Computed values

Ru(0001), with a full layer of H in fcc hollows versus amorphous HfO2 with 6.7 OH per nm², initial uptake of tetrakis(dimethylamido)hafnium with no inhibitor, precursor at 10 Pa; transition-state theory on optB88-vdW//r2SCAN+rVV10 (no better than guessing on published processes) (remark: r2SCAN+rVV10 missed its lab check on sticking probabilities; first steps on ideal surfaces, not a film's selectivity; one patch of a glass that a learned potential made; the limits are for a further step that takes 1 s or no time; this approach missed its lab check on selectivity; uptake on H-covered Ru is rough); lower limit of the decimal logarithm of the uptake rate on Ru covered with H relative to that on HfO2 at 150 °C -5.1; lower limit of the decimal logarithm of the uptake rate on Ru covered with H relative to that on HfO2 at 250 °C -6.5; lower limit of the decimal logarithm of the uptake rate on Ru covered with H relative to that on HfO2 at 350 °C -6.4; upper bound of the common logarithm of the ratio of the uptake rate on H-covered Ru to that on HfO2 at 150 °C -0.2; upper bound of the common logarithm of the ratio of the uptake rate on H-covered Ru to that on HfO2 at 250 °C -1.1; upper bound of the common logarithm of the ratio of the uptake rate on H-covered Ru to that on HfO2 at 350 °C -1.9